Computed values

| formula | space group | theory | calculated excess of the least direct gap over the band gap in TASK [eV] |
|---|---|---|---|
| Y2AsN3 | Cm, #8 | TASK | 1.08 |
| CaBe2N2 (calcium beryllium nitride) | I4/mcm, #140 | TASK | 0.11 |
| InWO4 (indium tungsten oxide) | Pnma, #62 | TASK | 0.11 |
| Mg3Ca2SrLiNa2Sb2PTe3 | Cm, #8 | TASK | 0.30 |
| β-gallium(II) sulfide | - | TASK | 0.49 |
| CdZnSiS4 | I-4 | TASK | 0.09 |
| GeSiO4 | Cmmm, #65 | TASK | 0.00 |
| InGe2S | P-3m1, #164 | TASK | 0.00 |
| PdSeS | P212121 | TASK | 0.76 |
| AlSn2NbO6 | R3 | TASK | 0.32 |
| GeS2 | P42/nmc | TASK | 0.23 |
| Hf6Al6Ga6ScLa6Ca6SbO48 | R-3, #148 | TASK | 0.05 |